Computed values

Crystal, Space group, Functional, Remark, ΔE_mix vs. Pm-3m BaMoO3 and Pm-3m PbMoO3 [meV per atom]
Mo2PbBaO6, #225, GGA-PBEsol, doubtful: the cell and its end members may not have kept one structure, -0.588